First-principles data

1. CaRh$_2$SrZn in Imm2, #44: hybrid DFT (HSE06) V/N 21.4 A^3/atom
2. MgCd3SeSTe2 in Pm: DFT (r2SCAN) V/N 30.4 A^3/atom
3. KNaRb$_2$Se$_2$ in P4mm, #99: hybrid DFT (HSE06) V/N 37.2 A^3/atom
4. ordered Cd$_{0.5}$Zn$_{0.5}$S in P-4m2, #115, +0.8% uniaxial strain along [001]: DFT (r2SCAN) V/N 22.4 A^3/atom
5. PdRu$_4$Si$_5$ in P4/mmm, #123: hybrid DFT (HSE06) V/N 12.6 A^3/atom
6. CdLi$_2$P$_2$Zn in R3m, #160: DFT (LDA) V/N 16.4 A^3/atom
7. AlPdTi in P6$_3$/mmc, #194: LAK V/N 15.8 A^3/atom
8. ordered Sn$_{0.25}$Si$_{0.25}$Ge$_{0.5}$ in Pmm2, #25: SCAN V/N 24.7 A^3/atom